Calculated properties

A Be–vacancy defect pair (BeAl–VN) in wurtzite aluminium nitride in P6_3mc, No. 186 (net spin 0 μB at charge +2 and 1 μB at charge +1) was studied in HISS (remark: such values missed their lab check), where its relaxation energy (charge +2, from the geometry of charge +1) equals 1.38 eV, its Huang Rhys factor (charge +2, from the geometry of charge +1) equals 36, its effective phonon energy (charge +2, along the +2/+1 configuration coordinate) equals 35 meV, its relaxation energy (charge +1, from the geometry of charge +2) equals 1.39 eV, its Huang Rhys factor (charge +1, from the geometry of charge +2) equals 34 and its effective phonon energy (charge +1, along the +2/+1 configuration coordinate) equals 37 meV.

Within HISS, substitutional vanadium on the La site in hexagonal lanthanum(III) oxide (net spin 0 μB at charge +2 and 1 μB at charge +1) (remark: such values missed their lab check) is found to have a relaxation energy (charge +2, from the geometry of charge +1) of 1.50 eV, a Huang Rhys factor (charge +2, from the geometry of charge +1) of 39, an effective phonon energy (charge +2, along the +2/+1 configuration coordinate) of 35 meV, a relaxation energy (charge +1, from the geometry of charge +2) of 1.53 eV, a Huang Rhys factor (charge +1, from the geometry of charge +2) of 40 and an effective phonon energy (charge +1, along the +2/+1 configuration coordinate) of 35 meV.

A Ca–vacancy defect pair (CaHf–VO) in monoclinic hafnium dioxide in P2_1/c, No. 14 (on the O site with 3 Hf neighbours at a mean 2.08 Å, net spin 1 μB at charge +1 and 0 μB at charge 0) was studied in r2SCAN meta-GGA (remark: one charge is never the lowest (negative U); one charge would lose its carrier to a band; from an extrapolated curve; such values missed their lab check), where its relaxation energy (charge +1, from the geometry of charge 0) equals 0.69 eV and its Huang Rhys factor (charge +1, from the geometry of charge 0) equals 26.

Within HSE06 hybrid DFT, Se on O's site in bixbyite In2O3 in Ia-3 (net spin 0 μB at charge +2 and 1 μB at charge +1) (remark: one charge is never the lowest (negative U); from an extrapolated curve; such values missed their lab check) is found to have a relaxation energy (charge +1, from the geometry of charge +2) of 1.52 eV and a Huang Rhys factor (charge +1, from the geometry of charge +2) of 66.

Within HSE06 hybrid DFT, a vacancy of Ge in α-quartz GeO2 in P3121 (net spin 0 μB at charge -2 and 1 μB at charge -3, in a metastable form at charge -2) (remark: a lower electronic state was found; one charge is never the lowest (negative U); an unsure charge correction; such values missed their lab check) is found to have a relaxation energy (charge -2, from the geometry of charge -3) of 4.50 eV.

Within HISS, O on N's site in Si2N2O in Cmc21 (net spin 1 μB at charge 0 and 0 μB at charge -1, in a metastable form at charge -1) (remark: one charge is never the lowest (negative U); such values missed their lab check) is found to have a relaxation energy (charge 0, from the geometry of charge -1) of 1.54 eV, a Huang Rhys factor (charge 0, from the geometry of charge -1) of 27, an effective phonon energy (charge 0, along the 0/-1 configuration coordinate) of 51 meV, a relaxation energy (charge -1, from the geometry of charge 0) of 1.57 eV, a Huang Rhys factor (charge -1, from the geometry of charge 0) of 27 and an effective phonon energy (charge -1, along the 0/-1 configuration coordinate) of 54 meV.

A vacancy–H defect pair (Vac_Si–H_i) in zinc-blende Si0.5Ge0.5 (an ordered alloy, net spin 1 μB at charge 0 and 2 μB at charge -1) was studied in DD-r²SCAN (remark: the spin is unsure; such values missed their lab check), where its relaxation energy (charge 0, from the geometry of charge -1) equals 0.12 eV, its Huang Rhys factor (charge 0, from the geometry of charge -1) equals 12, its effective phonon energy (charge 0, along the 0/-1 configuration coordinate) equals 10 meV, its relaxation energy (charge -1, from the geometry of charge 0) equals 0.13 eV, its Huang Rhys factor (charge -1, from the geometry of charge 0) equals 13 and its effective phonon energy (charge -1, along the 0/-1 configuration coordinate) equals 10 meV.

Within HSE06 hybrid DFT, Ge on Si's site next to interstitial H in beta-Si3N4 in P63/m (net spin 0 μB at charge +1 and 1 μB at charge 0) (remark: it has rearranged away from the named sites; one charge is never the lowest (negative U); such values missed their lab check) is found to have a relaxation energy (charge +1, from the geometry of charge 0) of 3.22 eV.

Within r2SCAN meta-GGA, a W–H defect pair (W_Hf–H_i) in ordered Hf0.5Zr0.5O2 in Pc, No. 7 (net spin 2 μB at charge -1 and 1 μB at charge -2, in a metastable form at charge -1) (remark: such values missed their lab check) is found to have a relaxation energy (charge -1, from the geometry of charge -2) of 1.11 eV, a Huang Rhys factor (charge -1, from the geometry of charge -2) of 44, an effective phonon energy (charge -1, along the -1/-2 configuration coordinate) of 20 meV, a relaxation energy (charge -2, from the geometry of charge -1) of 1.04 eV, a Huang Rhys factor (charge -2, from the geometry of charge -1) of 36 and an effective phonon energy (charge -2, along the -1/-2 configuration coordinate) of 23 meV.

Within HISS, P on O's site in wurtzite ZnO in P63mc (net spin 0 μB at charge +7 and 1 μB at charge +6) (remark: it has rearranged away from the named sites; the same atoms are lower as another defect; an unsure charge correction; such values missed their lab check) is found to have a relaxation energy (charge +7, from the geometry of charge +6) of 1.50 eV.

Within r2SCAN meta-GGA, Pt on Zr's site in monoclinic ZrO2 in P21/c (net spin 0 μB at charge -2 and 1 μB at charge -3) (remark: one charge is never the lowest (negative U); one charge would lose its carrier to a band; such values missed their lab check) is found to have a relaxation energy (charge -2, from the geometry of charge -3) of 1.45 eV, a Huang Rhys factor (charge -2, from the geometry of charge -3) of 29, an effective phonon energy (charge -2, along the -2/-3 configuration coordinate) of 45 meV and an effective phonon energy (charge -3, along the -2/-3 configuration coordinate) of 34 meV.

An As–vacancy defect pair (AsC–VC) in diamond (carbon) (net spin 2 μB at charge +1 and 1 μB at charge 0) was studied in r2SCAN meta-GGA (remark: from an extrapolated curve; such values missed their lab check), where its relaxation energy (charge 0, from the geometry of charge +1) equals 0.05 eV and its Huang Rhys factor (charge 0, from the geometry of charge +1) equals 0.47.

Substitutional As on the Al site (AsAl) in α-aluminium oxide in R-3c, No. 167 (net spin 0 μB at charge +2 and 1 μB at charge +1) was studied in HSE06 hybrid DFT (remark: one charge is never the lowest (negative U); such values missed their lab check), where its relaxation energy (charge +2, from the geometry of charge +1) equals 1.93 eV, its Huang Rhys factor (charge +2, from the geometry of charge +1) equals 24, its effective phonon energy (charge +2, along the +2/+1 configuration coordinate) equals 74 meV, its relaxation energy (charge +1, from the geometry of charge +2) equals 2.11 eV, its Huang Rhys factor (charge +1, from the geometry of charge +2) equals 28 and its effective phonon energy (charge +1, along the +2/+1 configuration coordinate) equals 70 meV.

Within DD-r²SCAN, a Zn vacancy defect (VZn) in zinc-blende ZnS (net spin 0 μB at charge 0 and 1 μB at charge -1) (remark: one charge is never the lowest (negative U); such values missed their lab check) is found to have a relaxation energy (charge -1, from the geometry of charge 0) of 2.61 eV.

An As–F defect pair (AsN–FN) in wurtzite gallium(III) nitride in P6_3mc, No. 186 (net spin 0 μB at charge +2 and 1 μB at charge +1, in a metastable form at charge +2) was studied in HSE06 hybrid DFT (remark: one charge is never the lowest (negative U); from an extrapolated curve; such values missed their lab check), where its relaxation energy (charge +1, from the geometry of charge +2) equals 1.28 eV and its Huang Rhys factor (charge +1, from the geometry of charge +2) equals 45.

Substitutional Sn on the P site (SnP) in cubic gallium(III) phosphide (net spin 1 μB at charge 0 and 0 μB at charge -1) was studied in HISS (remark: such values missed their lab check), where its relaxation energy (charge 0, from the geometry of charge -1) equals 0.25 eV, its Huang Rhys factor (charge 0, from the geometry of charge -1) equals 11, its effective phonon energy (charge 0, along the 0/-1 configuration coordinate) equals 21 meV, its relaxation energy (charge -1, from the geometry of charge 0) equals 0.32 eV, its Huang Rhys factor (charge -1, from the geometry of charge 0) equals 12 and its effective phonon energy (charge -1, along the 0/-1 configuration coordinate) equals 26 meV.